Simulation summary

Compound & Symmetry & System & Method & Remark & Result \\
\hline
LaIrAl & P-62m & substitutional Ga on the Al site, 11.1% Ga substitution & r2SCAN-L & - & N(E) within ~0.4 eV of E$_{F}$ 0.691 states/eV per atom \\
Ba3Mn3Zn3Se8S & Cm & far pair & MACE-MPA-0 (machine-learned potential) & not the ground state & binding energy E$_{b}$ of the defect pair (negative for attraction) -0.096 eV \\
tetragonal perovskite lead(II) titanate & - & - & GW (G₀W₀@r2SCAN) & - & calculated max. energy gap near E$_{F}$ 3.922 eV; calculated E$_{LUMO}$ − E$_{HOMO}$ 3.922 eV \\
boron monoselenide & P-3m1 & 2D form, N = 2 layers & HSE06+D3 & doubtful: the cell may not be fully relaxed & calculated band gap 3.28 eV \\
MnFe$_{5}$Pd$_{3}$Ni$_{3}$ & Cm & neutral Mn-on-Ni antisite defect (site 2 of 3), 36-atom supercell, referenced to the pure elements & MACE-MPA-0 (machine-learned potential) & - & formation energy E$_{f}$ 0.56 eV \\
ordered In$_{0.6}$Ga$_{0.4}$P$_{0.2}$Sb$_{0.8}$ & Imm2 & (010) face, 8.8 Å slab & HSE06 & - & valence band maximum below the vacuum level 4.78 eV \\
BaPd$_{2}$Bi$_{3}$ & R-3m & neutral H at an interstitial site, 24-atom supercell, referenced to the pure elements & PET-MAD-S 1.6 (machine-learned potential) & - & formation energy E$_{f}$ 1.44 eV \\
ordered GaAs$_{0.4}$Sb$_{0.6}$ & I-4m2 & (100) face, 8.4 Å slab & GAM & - & CBM depth below vacuum 3.89 eV \\
CoPd & - & (0001) film, about 8 Å thick ({111} on the underlying cubic axes) & LDA & - & electron work function 5.39 eV \\
IrIn$_{2}$ & Fm-3m & - & r2SCAN & - & calculated band gap 0.00 eV \\
CsPO$_{2}$H$_{2}$ & Pnma & substitutional N on the P site, 1 out of 8 & DD-r2SCANH & - & calculated max. energy gap near E$_{F}$ 8.207 eV; calculated E$_{LUMO}$ − E$_{HOMO}$ 8.207 eV \\
Hf3TiSe4Te4 & P3m1 & neutral Ti-on-Te antisite (site 2 of 4), 36-atom cell, from the pure elements & r2SCAN+D3(BJ) & - & formation energy E$_{f}$ 3.32 eV \\
CdGa$_{2}$Se$_{2}$Te$_{2}$ & P1 & - & LDA & doubtful: it includes the strain energy of another functional's geometry & heat of formation -0.42 eV per atom \\
ordered Mg$_{0.25}$Zn$_{0.75}$S$_{0.875}$Se$_{0.125}$ & P3m1 & substitutional Cl on the S site (site 4 of 7), 1 out of 21 & r2SCAN & - & substitution energy E$_{sub}$ 1.93 eV \\
PtZnIn & F-43m & - & r2SCAN+SOC & - & N(E) within ~0.2 eV of E$_{F}$ 0.388 states/eV per atom; average Fermi velocity 10.30 10⁵ m/s \\
calcium diiodide & R-3m & neutral vacant I site, I-rich environment, 36 atoms per supercell & rVV10 & - & formation energy E$_{f}$ 4.00 eV \\